DFT results

[r2SCAN meta-GGA] Na11Zr24N36 in Cm, #8: formation energy = -1.53 eV/atom
[r2SCAN meta-GGA] BAs3N in P-3: ρ_calc = 4.54 g/cm^3, decomposition energy (negative if stable) = 18 meV per atom, cohesive energy Ec = 4.45 eV/atom, DOS at the Fermi level = 0.06 per eV per atom
[DFT (PBEsol)] Zr3Ta2Zn3C in P63/mcm, (10-10) surface: E_surf = 2.05 J/m²
[r2SCAN meta-GGA] Nb11Pd9Te4 in C2/m, #12: ρ_calc = 8.56 g/cm^3, decomposition energy (negative if stable) = 122 meV per atom, cohesive energy Ec = 5.16 eV/atom, DOS at the Fermi level = 0.78 per eV per atom
[r2SCAN+U] CsVF3 in R-3m, #166: mean specific surface energy of the Wulff polyhedron = 0.41 J/m², area fraction of the dominant facet family in the Wulff shape = 69 %, flatness of the Wulff construction = 1, Wulff shape elongation = 2, sphericity of the Wulff shape = 0.85, energy of formation of a 5 nm nanocrystal = -2.979 eV/atom
[r2SCAN meta-GGA] VCr2B4 in Immm, no spin: shear modulus = 244 GPa, Young's modulus E = 580 GPa
[r2SCAN+rVV10] CsTi28B32O8N8 in P3m1, #156: cell volume per atom = 10.1 Å³ per atom
[r2SCAN meta-GGA] Sc6IrO12 (21-31) in R-3, #148: E_surf = 1.20 J/m²
[r2SCAN+U] CoVO4 in Cc: formation energy of a surface O vacancy = 0.44 eV
[r2SCAN meta-GGA] Hf2B2O7 in Pnma, #62, point defect H_i: binding energy Eb of one inserted H atom = -2.96 eV, volume change on inserting one H atom = 5.0 Å^3, change in total magnetization of the cell upon insertion of one H atom = 1 μ_B
[r2SCAN+rVV10] Ba4PdSe3 in Pm-3m, #221: net magnetic moment μ = 0.00 μB/atom
[HSE06 hybrid DFT] PbS in P-1, #2: calculated min. direct gap = 1.80 eV; vs lab value: PbS (rocksalt, Fm-3m): smallest direct gap = 0.41 eV (300 K, direct)
[r2SCAN with independent particles and HSE06's gap, at long wavelengths] Ca7Ta16TeO48 in I-42m, #121, gap: HSE06, wavelength: 589, thickness: 500: static refractive index in the independent-particle approximation = 2.18, zero-frequency birefringence at the independent-particle level = 0.051
[r2SCAN meta-GGA] SmPt4B in P6/mmm: cell volume per atom = 16.3 Å³ per atom
[r2SCAN meta-GGA] TlLaO2 (0001) in R-3m, #166 (remark: may be polar): E_surf = 0.74 J/m²
[r2SCAN+rVV10] Ba2Pt3 in Cmce, #64: ρ_calc = 11.54 g/cm^3, decomposition energy (negative if stable) = -19 meV per atom, cohesive energy Ec = 5.44 eV/atom, DOS at the Fermi level = 0.26 per eV per atom